Calculated properties

At the PBEsol ΔSCF on HSE06 geometries level, an O atom (bonded to 1 Si at 1.67 Å and 2 In at 2.09 to 2.24 Å; 2.7 Å from the defect's centre; 0.3 Å into the amorphous SiO2 from the interface) at an O vacancy with added 2 F (charge 0; 1.3 Å into the amorphous InGaZnO4 from the interface) in a stack of amorphous SiO2 on an amorphous InGaZnO4 substrate (remark: atoms' shifts narrowly missed their lab check; one small model of the interface) shows a defect-induced shift in the O 1s binding energy of the same atom of 0.36 eV, an initial-state O 1s binding energy shift relative to the same atom in the defect-free structure of 0.36 eV and a final-state term of ΔE_B(O 1s) relative to the same atom in the defect-free model of 0.00 eV.